Q: What does HSE06 hybrid DFT give for MoSi2-type Au2Al (space group I4/mmm) (-0.8% uniaxial strain along [110])?
A: The volume is 16 Å³/atom.

Task: estimate the DFT (PBEsol) result for Hf2GaN (space group R3m) (at 7.5 GPa).
Answer: phonon-limited resistivity at 300 K 20 μΩ cm

Task: estimate the HSE06 hybrid DFT result for PtCoCa2N2 (space group Pmmm, orthorhombic).
Answer: density of states within about 0.4 eV of the Fermi level 0.266 states/eV per atom and highest zone-centre vibration of the computed cell 978.9 cm⁻¹

Task: estimate the DD-r²SCANH result for GaTlMg2Li2O6 (space group C2, monoclinic) (+1.5% biaxial (001) strain at constant perpendicular cell length).
Answer: computed band gap 4.0 eV